## amorphous InGaZnO4, Ga atom (bonded to 4 O at 1.83 to 1.90 Å), defect-free, quenched sample 1
r2SCAN results
remark: such values missed their lab check; a learned potential made the glass
quadrupole coupling C_Q of ⁷¹Ga: -15.9 MHz
field-gradient asymmetry η: 0.44

## amorphous In-Ga-Zn oxide (In:Ga:Zn = 1:3:2), Ga atom (bonded to 5 O; 3.87 Å from the defect) at interstitial H (charge +1; as a hydroxyl; nearest metals Zn at 2.4 Å, Zn at 2.5 Å, Ga at 2.6 Å, Zn at 2.7 Å and In at 2.7 Å)
LAK on r²SCAN geometries results
remark: such values missed their lab check; a learned potential made the glass
quadrupole coupling C_Q of ⁷¹Ga: -19.8 MHz

## amorphous Ga2O3, Ga atom (bonded to 4 O; 3.59 Å from the defect) at an O vacancy (charge +2; the missing O was bonded to 4 Ga; nearest metals Ga at 2.1 Å, Ga at 2.2 Å, Ga at 2.3 Å, Ga at 2.4 Å and Ga at 3.3 Å)
r2SCAN results
remark: such values missed their lab check; a learned potential made the glass; the sign means little, as η is near 1
quadrupole coupling C_Q of ⁷¹Ga: -13.7 MHz
field-gradient asymmetry η: 0.96